Simulation summary

Formula	Case	Theory	Result
first transition state in the aqueous cleavage of the Ge-H bond of GeH(GeH3)2-H (a cluster model of germanium) by OH⁻	2 further explicit waters, etchant at 1 mol/L, associative path; at this point: Ge-O forms	B3LYP-D4/C-PCM	internuclear distance of the scissile Ge–H bond to the leaving group 1.543 Å; imaginary-mode frequency ν$_{i}$ (magnitude) 62 cm⁻¹; length of the partially formed Ge-O bond 2.000 Å; entering group–reaction centre–leaving group angle 94 °
gaseous GeH2(iPr)⁻	singlet, anion of: dihydrido(isopropyl)germanium	ωB97X-D3(BJ)	Ge(center)–H(ligand) distance 1.615 Å; Ge(center)–C(ligand) distance 2.051 Å; smallest C–Ge–H bond angle 95 °; maximum C–Ge–H valence angle 96 °; bond angle ∠(H–Ge–H) 94 °
gaseous GeH(OMe)3	name: trimethoxygermane	ωB97X-D3(BJ)	Ge(center)–H(ligand) distance 1.525 Å; shortest central atom–ligand distance d(Ge–O) 1.756 Å; longest Ge(center)–O(ligand) distance 1.767 Å; smallest H–Ge–O bond angle 107 °; maximum H–Ge–O valence angle 115 °; θ$_{min}$(O–Ge–O) 105 °
gaseous GeH2(iPr)	name: dihydrido(isopropyl)germanium	ωB97X-D3(BJ)	Ge(center)–H(ligand) distance 1.549 Å; Ge(center)–C(ligand) distance 1.970 Å; angle C-Ge-H 111 °; bond angle ∠(H–Ge–H) 109 °
gaseous GeH3	-	PBE0-D3(BJ)	d(Ge-H), centre to ligand 1.531 Å; partial charge on the central Ge from IAO population analysis 0.21 e; Bader partial charge on the Ge centre 0.98 e
gaseous GeH3(tBu)	-	PBE0-D3(BJ)	d(Ge-H), centre to ligand 1.533 Å; d(Ge-C), centre to ligand 1.972 Å; partial charge on the central Ge from IAO population analysis 0.45 e; Bader partial charge on the Ge centre 1.40 e
gaseous GeH2	-	PBE0-D3(BJ)	d(Ge-H), centre to ligand 1.589 Å; partial charge on the central Ge from IAO population analysis 0.20 e; Bader partial charge on the Ge centre 0.81 e
gaseous GeH3(SiH3)⁺	doublet, cation of: (silyl)germane	ωB97X-D3(BJ)	Ge(center)–H(ligand) distance 1.521 Å; d(Ge–Si) 2.712 Å; bond angle ∠(H–Ge–H) 118 °; smallest H–Ge–Si bond angle 97 °; maximum H–Ge–Si valence angle 98 °
solution-phase GeF$_{3}$-H (in H2O)	prior to attack on the bond marked by the dash	B3LYP-D4/C-PCM	internuclear distance of the scissile Ge–H bond to the leaving group 1.510 Å
gaseous GeH(OMe)⁺	doublet, cation of: hydrido(methoxo)germanium	ωB97X-D3(BJ)	Ge(center)–H(ligand) distance 1.570 Å; d(Ge–O) 1.690 Å; angle H-Ge-O 109 °
second transition state in the aqueous cleavage of the Ge-H bond of GeH(GeH3)2-H (a cluster model of germanium) by NH3	3 further explicit waters, etchant at 1 mol/L, direct path with no adduct; at this point: 2 H transfers	B3LYP-D4/C-PCM	internuclear distance of the scissile Ge–H bond to the leaving group 3.768 Å; imaginary-mode frequency ν$_{i}$ (magnitude) 1359 cm⁻¹
the gas-phase insertion GeH4 + SiH2 → GeH3SiH3	-	ωB97X-D3(BJ)	separation in the product of the germanium and hydrogen atoms whose bond was cleaved 3.20 Å; Ge–H Mayer bond order in the product (broken bond) 0.00; Ge-Si distance in the product (new bond) 2.36 Å; BO_Mayer(Ge–Si) of the new bond in the product 0.96; Si-H distance in the product (new bond) 1.49 Å; BO_Mayer(Si–H) of the new bond in the product 0.95
gaseous GeH(GeH3)⁺	doublet, cation of: (germyl)hydridogermanium	ωB97X-D3(BJ)	Ge(center)–H(ligand) distance 1.552 Å; separation between the germanium atoms 2.500 Å; Ge-Ge-H angle (at the central atom) 119 degrees
second transition state in the aqueous cleavage of the Ge-H bond of Ge(SiH3)F2-H (a cluster model of SiGe) by F⁻	3 further explicit waters, etchant at 1 mol/L, associative path; at this point: Ge-O forms, Ge-H breaks and 3 H transfers	B3LYP-D4/C-PCM	internuclear distance of the scissile Ge–H bond to the leaving group 1.766 Å; imaginary-mode frequency ν$_{i}$ (magnitude) 983 cm⁻¹; length of the partially formed Ge-O bond 1.888 Å; entering group–reaction centre–leaving group angle 89 °
gaseous GeH2(C2H4)	-	PBE0-D3(BJ)	d(Ge-H), centre to ligand 1.561 Å; shortest Ge-C distance, centre to ligand 2.136 Å; longest Ge–C coordination distance at the Ge center 2.377 Å; partial charge on the central Ge from IAO population analysis 0.14 e; Bader partial charge on the Ge centre 0.81 e
solution-phase GeH(GeH$_{3}$)(OH)-H (in H2O)	prior to attack on the bond marked by the dash	B3LYP-D4/C-PCM	internuclear distance of the scissile Ge–H bond to the leaving group 1.545 Å
second intermediate in the aqueous oxidation of the Ge-H bond of GeF3-H by peracetic acid	3 further explicit waters, etchant at 1 mol/L, multistep oxidation; at this point: adduct	B3LYP-D4/C-PCM	internuclear distance of the scissile Ge–H bond to the leaving group 1.530 Å
gaseous GeH2I2⁻	doublet, anion of: diiodogermane	ωB97X-D3(BJ)	Ge(center)–H(ligand) distance 1.555 Å; Ge(center)–I(ligand) distance 2.741 Å; bond angle ∠(H–Ge–H) 105 °; angle H-Ge-I 98 °; bond angle ∠(I–Ge–I) 154 °
intermediate in the aqueous cleavage of the Ge-H bond of Ge(GeH3)2F-H (a cluster model of germanium) by F⁻	3 further explicit waters, etchant at 1 mol/L, associative path; at this point: adduct	B3LYP-D4/C-PCM	internuclear distance of the scissile Ge–H bond to the leaving group 1.540 Å
first transition state in the aqueous cleavage of the Ge-H bond of Ge(SiH3)(OH)2-H (a cluster model of SiGe) by OH⁻	3 further explicit waters, etchant at 1 mol/L, associative path; at this point: Ge-O forms and H transfer	B3LYP-D4/C-PCM	internuclear distance of the scissile Ge–H bond to the leaving group 1.538 Å; imaginary-mode frequency ν$_{i}$ (magnitude) 768 cm⁻¹; length of the partially formed Ge-O bond 2.853 Å; entering group–reaction centre–leaving group angle 76 °
the second intermediate in the aqueous cleavage of the Ge-H bond of Ge(SiH3)(OH)2-H (a cluster model of SiGe) by OH⁻	3 further explicit waters, etchant at 1 mol/L, associative path; at this point: with the bond broken and a new group on the center	B3LYP-D4/C-PCM	internuclear distance of the scissile Ge–H bond to the leaving group 3.654 Å
gaseous GeH⁻	triplet, anion of: germylidyne radical	ωB97X-D3(BJ)	d(Ge–H) 1.623 Å
gaseous GeH3Ph	name: phenylgermane	ωB97X-D3(BJ)	Ge(center)–H(ligand) distance 1.538 Å; Ge(center)–C(ligand) distance 1.942 Å; smallest C–Ge–H bond angle 109 °; maximum C–Ge–H valence angle 111 °; θ$_{min}$(H–Ge–H) 108 °; ∠(H–Ge–H)_max 109 °
second transition state in the aqueous cleavage of the Ge-H bond of GeH(GeH3)2-H (a cluster model of germanium) by OH⁻	4 further explicit waters, etchant at 1 mol/L, direct path with no adduct; at this point: H transfer	B3LYP-D4/C-PCM	internuclear distance of the scissile Ge–H bond to the leaving group 3.347 Å; imaginary-mode frequency ν$_{i}$ (magnitude) 1335 cm⁻¹